Simulation summary

At the hybrid DFT (HSE06) level, a H interstitial neighboring an In-on-Sn substitution in rutile tin dioxide in P4₂/mnm (charge +1, spin 1/2, about C1 symmetry, nucleus: Sn with 6 O at 2.05 to 2.08 Å, 4.8 Å from the atom with the most spin) shows a Voronoi atomic spin population ρ of 0.000 electrons.
At the DD-PBE0 on HSE06 geometries level, an Y-on-La substitution neighboring an Al-on-La substitution in hexagonal lanthanum oxide in P3̄m1 (charge +1, spin 1/2, about C1 symmetry, nucleus: La with 7 O at 2.33 to 3.17 Å, 3.17 Å from the atom with the most spin) (remark: a lower, rearranged state exists) shows a Voronoi atomic spin population ρ of 0.000 electrons.